Calculated properties

formula & system & theory & remark & E$_{f}$ + E$_{m}$ (lowest formation energy, long-range migration barrier), q = +1 [eV] \\
\hline
H_i in a-In-Zn-O (In:Zn = 1:3) & 153-atom sample no. 2, Fermi level at the conduction band minimum, against ½H2 & r²SCAN & a learned potential made the glass; the activation energy is too high, to judge by measurements & -0.09 \\
interstitial H in a non-crystalline In-Ga-Zn mixed oxide (In:Ga:Zn = 2:3:1 by moles of metal) & 174-atom sample no. 6, Fermi level at the conduction band minimum, against ½H2 & HSE06 (relaxed in HSE06) & a learned potential made the glass; the activation energy is too high, to judge by measurements & 0.49 \\
interstitial H in amorphous In-Ga-Zn oxide (In:Ga:Zn = 10:1:1) & 177-atom sample no. 6, Fermi level at the conduction band minimum, against ½H2 & HSE06 & a learned potential made the glass; the activation energy is too high, to judge by measurements & -0.18 \\
H interstitial in low-density amorphous InGaZnO$_{4}$ (4.75 g/cm³) & 168-atom sample no. 7, Fermi level at the conduction band minimum, against ½H2 & HSE06 (relaxed in HSE06) & a learned potential made the glass; the activation energy is too high, to judge by measurements & 0.65 \\